{"formula": "Dy2O3", "sg": "Ia-3", "case": "Ni on Dy's site, on the 8a site with 6 O neighbours at a mean 2.28 Å", "xc": "DD-RSH-CAM", "remark": "this charge state isn't settled", "nearest-neighbour Ni–O distance, charge state +3 [Å]": 1.97, "displacement of Ni from the lattice site in charge state +3 [Å]": 0.38, "nearest-neighbour Ni–O distance, charge state +2 [Å]": 2.06, "displacement of Ni from the lattice site in charge state +2 [Å]": 0.18}